As3P2SeY6 [C2/m] by DFT (r2SCAN) → 4d orbital population per Y atom (occupied states) 2.0, 4s orbital population per As atom (occupied states) 1.5, band center ε_4s − EF of occupied As states -10.98 eV, 4p orbital population per As atom (occupied states) 4.0, band center ε_4p − EF of occupied As states -2.85 eV, 3p orbital population per P atom (occupied states) 4.0